| crystal | symmetry | method | incompressibility [GPa] |
|---|---|---|---|
| AlGe | P-1 | r2SCAN | 63 |